Computed values

compound & space group & system & functional & remark & average DOS within approximately ±0.4 eV of the Fermi level [states/eV per atom] \\
\hline
Ti2Pt2AlAs & Pmn21 & neutral Al-on-Ti antisite (next to 2 Al, 3 As, 6 Pt and 4 Ti), 24-atom cell & PBEsol & doubtful: the average over energy may be far from the value at the Fermi level itself, and can even change the other way & 0.576 \\
Hf2S & P63/mmc & neutral S vacancy, 24-atom cell & PW91 & - & 0.472 \\
ordered Zr$_{0.5}$Ti$_{0.5}$GeSi & F222, #22 & neutral Zr-on-Ge antisite (Zr$_{\mathrm{Ge}}$), supercell of 36 atoms & r2SCAN+SOC & - & 0.396 \\
A15 V3Si & Pm-3n & neutral V vacancy, 32-atom cell & r²SCAN & doubtful: the average over energy may be far from the value at the Fermi level itself, and can even change the other way & 0.983 \\